The reaction Ru(tmm)(CO)3 → Ru(tmm)(CO)2* + CO (Ru(tmm)(CO)3 = tricarbonyl(trimethylenemethane)ruthenium) on surface-chlorinated (1̄11)-oriented monoclinic HfO₂ carrying 2.3 terminally bound and 6.9 bridge-bonded Cl per nm² (1.31 nm² supercell) was studied in optB88-vdW//r2SCAN+rVV10 (remark: not checked against measurements; includes the strain of a crowded layer), where its ΔEr for forming the adsorbed products from the non-interacting reactants equals 0.73 eV, its overall reaction energy, separated reactants to separated products equals 0.99 eV and its byproduct desorption energy, E_des equals 0.26 eV.